We ran LDA on a Ni_Al center (site 1 of 3) in trigonal AgAl₅ (#164) (substituted fraction x = 1/20) and found that its ΔE_sub is -0.87 eV.
When a Co_Ni center in rhombohedral Ti₄Pt₃NiGe₄ (#160) (substituted fraction x = 1/4) is calculated with PBEsol, the ΔE_sub is 0.34 eV.